According to DFT-PBEsol, KLi2Sb (space group Fm-3m) has a lowest optical phonon at the zone centre (negative if imaginary) of 123.5 cm⁻¹, a mean electronic relative permittivity of 8.279, a long-wavelength refractive index (mean over directions) of 2.877 and a birefringence (extraordinary less ordinary index) of 0.000.